Calculations on Zr4Nb2Fe3Zn3 (C2/m) with PBEsol (remark: doubtful: the cell and its end members may not have kept one structure) yield an energy of mixing from Nb2FeZn and Zr2FeZn in the P4/mmm structure of 20.45 meV/atom.